| Formula | Case | Method | Remark | Core-level Mo 3d5/2 binding energy (from the Fermi level, calibrated to one measured line) [eV] | Core-level Mo 3d5/2 binding-energy shift (relative to the substrate's own line) [eV] |
|---|---|---|---|---|---|
| clean Mo(110) surface | surface Mo atom (bonded to 10 Mo, and to 2 C of the adsorbate; level with the adsorbate-free surface's top heavy atom; one of 2 alike) beside intact adsorbed Mo(C6H6)2, adsorption density 0.89 nm⁻² | RPBE ΔSCF on r2SCAN+rVV10 geometries | its lab check passed, but had no case like this; partly dissociated, with a bond stretched by over 18% | 227.66 | -0.24 |